Computed values

compound, system, theory, remark, result
"loss of one F atom from adsorbed CF4 to the Cu(111) surface, leaving CF3* and F*", -, RPBE//rev-vdW-DF2, -, activation energy (E_a) relative to the adsorbed reactant state 1.98 eV; transition-state energy relative to the gas-phase reactant 2.06 eV
IrF3 adsorbed on the Ir(111) surface, -, detailed balance with unit sticking on optB88-vdW//rev-vdW-DF2, the same calculation in rev-vdW-DF2 missed its lab check on binding energies, base-10 logarithm of the desorption rate constant in s⁻¹ at 200 °C -25.8; base-10 logarithm of the desorption rate constant in s⁻¹ at 300 °C -18.2; base-10 logarithm of the desorption rate constant in s⁻¹ at 400 °C -12.8
free pair of neutral nickel and tin atoms, "pair energy minus the sum of the isolated-atom energies, lowest state found", scalar-relativistic MP2, "not checked against measurements; less sure, as one determinant describes the pair poorly", pair interaction energy at an interatomic distance of 2.2 Å -1.872 eV
pair of neutral O atoms in vacuum, "pair energy minus the sum of the isolated-atom energies, lowest state found", scalar-relativistic LDA, not checked against measurements, pair interaction energy at an interatomic distance of 0.8 Å 11.64 eV; pair interaction energy at an interatomic distance of 0.9 Å 0.430 eV; pair interaction energy at an interatomic distance of 1 Å -4.871 eV; pair interaction energy at an interatomic distance of 1.1 Å -7.040 eV
"non-crystalline SiO2 with 4.1 OH nm⁻², on which O-H* + MoOF4 → O-MoOF3* + HF has taken place", "H2 adsorbed, 1.45 nm² supercell, gas pressure 10 Pa", transition-state theory on r2SCAN+rVV10, not checked against measurements; one patch of a glass that a learned potential made; the slab has a lower form, "base-10 logarithm of the equilibrium fractional coverage of the intact adsorbate at 250 °C, without reactions -7.0"
first intermediate in the aqueous cleavage of the Si-O bond of Si(OSiH3)2F-OSiH3 (a cluster model of SiO2) by water (helped by H3PO4), "3 further explicit waters, etchant at 1 mol/L, associative path; at this point: adduct", ωB97M-V/SMD//B3LYP-D4, -, Si(central)–O(leaving) Wiberg index 0.66; partial charge on the central Si from IAO population analysis 1.91 e; partial charge on the leaving oxygen from intrinsic atomic orbital analysis -1.00 e
substitutional Cr on the Mo site with an adjacent H adatom in freestanding single-layer 2H-MoS2, -, hybrid DFT (HSE06), "such sites, shapes and spins missed their lab check", nearest-neighbor distance of the Cr atom (to S) in the +1 charge state 2.29 Å; Bader charge of the Cr atom in charge state +1 1.21 e; nearest-neighbor distance of the H atom (to S) in the +1 charge state 1.35 Å; elevation of the hydrogen atom above the sheet's outer plane of atoms with charge +1 1.20 Å; Bader charge of the H atom in charge state +1 0.10 e; nearest-neighbor distance of the Cr atom (to S) in the 0 charge state 2.29 Å
amorphous Ga-Zn-O with Ga:Zn = 1:2, "O atom (bonded to 1 Ga and 2 Zn; 3.27 Å from the defect) at an O vacancy (charge +2; the missing O was bonded to 2 Ga and 2 Zn; nearest metals Ga at 2.1 Å, Zn at 2.4 Å, Zn at 2.8 Å, Ga at 3.0 Å and Zn at 3.4 Å)", HSE06 on r2SCAN geometries, such values missed their lab check; a learned potential made the glass; includes a lasting rearrangement of the glass, ¹⁷O C_Q 5.44 MHz